Crystal	Symmetry	Case	Functional	Result	observed
GeSb$_2$Se$_2$Te$_2$	Imm2	-	r2SCAN	mean atomic volume 30.1 Å³/atom	-
CaF2-type NiSi$_2$	-	-	PBE	density of states at the Fermi level 0.296 states/eV per atom; average v$_F$ 7.028 10⁵ m/s; G$_{VRH}$ 47.71 GPa; aggregate Young's modulus Y (VRH) 128.7 GPa; elastic modulus C$_{11}$ 179.9 GPa; elastic modulus C$_{12}$ 121.9 GPa	-
PdSe2	Pa-3	-	PBE	a-axis length 6.268 Å; theoretical density 7.131 g cm⁻³; average distance from each atom to its closest neighbor 2.501 Å	PdSe2 (distorted pyrite-type orthorhombic, Pbca): density 6.77 g/cm³
Cd6SeSTe4	C222	-	PBE+D3(BJ)	theoretical band gap E$_g$ 0.67 eV	-
MnFe2Ni3	P4/mmm	-	MEAM (force field)	mean atomic volume 11.6 Å³/atom	-
Ca2FeB2O6	P21/c	-	PBE+U	a-axis length 5.792 Å; lattice parameter b 8.496 Å; c lattice constant 6.076 Å; conventional-cell β 118.0 degrees	-
Ga$_3$Al$_2$BN$_6$	Cm	at 2 gigapascals	HSE06@PBE	theoretical minimum direct energy gap 4.459 eV	-
Zr$_2$CSn MAX phase	-	-	PBEsol	mean atomic volume 17.6 Å³/atom	-